First-principles data

Task: estimate the HSE06 result for a pair made of zirconium-site tantalum and zirconium-site gallium in monoclinic ZrO$_2$ (space group P2$_1$/c) (charge -1, spin 1/2, about C1 symmetry, nucleus: Zr with 7 O at 2.06 to 2.33 Å, 3.27 Å from the atom with the most spin) (remark: hardly checked against measurements for such a metal; the isotropic part is numerically unsure by about 3 MHz; the isotropic part lacks core polarization).
Answer: ⁹¹Zr principal hyperfine coupling constant of smallest magnitude 9.09 MHz, zirconium-91 principal hyperfine coupling (intermediate in magnitude) 12.1 MHz and A(⁹¹Zr) principal value (largest in magnitude) 15.7 MHz